Hf3NbAl8 (Cm) was studied in WC, where its density of states within about 0.4 eV of the Fermi level equals 0.422 states/eV per atom.
Neutral V_Ru (3-fold site) in RuTaB (Pmma, no. 51) (36-atom cell) was studied in DFT-PBEsol, where its density of states within about 0.4 eV of the Fermi level equals 0.456 states/eV per atom.